{"compound": "triclinic Cu3Si2Te2O13", "space_group": "P-1", "method": "r2SCAN+D4", "max. atomic moment [μ_B]": 0.68, "net magnetization [T]": 0.00, "energy of the lowest non-ferromagnetic order relative to the ferromagnetic state [meV per magnetic atom]": -0.6}
{"compound": "orthorhombic CsTaTe3", "space_group": "Ima2", "method": "r2SCAN meta-GGA", "V/N [Å^3/atom]": 39.0}
{"compound": "tetragonal LiMnCrF6", "space_group": "P42nm", "method": "HSE06 hybrid DFT", "E_form [eV per atom]": -3.03}
{"compound": "pyrochlore Cd2Nb2O7", "method": "r2SCAN meta-GGA", "E_form [eV per atom]": -2.35}